An ultrathin sheet of WSe₂ was studied in r2SCAN, where its valence band maximum below the vacuum level equals 5.34 eV.
TaSiC₂ (space group P6₃mc, no. 186) was studied in PET-OMat-S (machine-learned potential), where its elastic stiffness c44 equals 44.16 GPa.